an O vacancy with added N near the interface of amorphous Al2O3 on amorphous InGa3Zn2O8, 2.6 Å into the amorphous InGa3Zn2O8 from interface 1
functional: HISS
remark: one site in one model; includes a wider rearrangement of the stack; the same calculation in HSE06 missed its lab check
+2/+1 CTL referenced to the VBM of amorphous InGa3Zn2O8: 1.72 eV